Calculated properties

Zr6C5N (P-3m1) by LAK => theoretical band gap 0.00 eV
HfW2TiSi8 (Amm2) by DFT-PBEsol => volume 14.4 Å³/atom
Ti2CN (P-3m1) by DFT-PBE => lowest optical phonon at the zone centre (negative if imaginary) 233.7 cm⁻¹
YCrO3 (Pnma), +2.4% shear strain between [100] and [001] by MACE-MPA-0 (machine-learned potential) (remark: not the ground state) => energy relative to the unstrained cell 2.026 meV/atom, shear stress 2.358 GPa